DFT results

## ThCr2Si2 in No. 139, Zr_Th, 1 out of 5
r2SCAN results
electronic density of states near the Fermi level (within about 0.4 eV): 0.486 states/eV per atom
total magnetization of the cell: 0.000 μB
highest spin magnetic moment among all atomic sites: 2.715 μB

## Pt3CuAl4 in No. 146
PBEsol results
bulk modulus B: 182 GPa